First-principles data

At the GGA-PBEsol level, PdCo$_{2}$SiO$_{4}$ (Fmm2, no. 42) shows a formation energy of -1.07 eV per atom.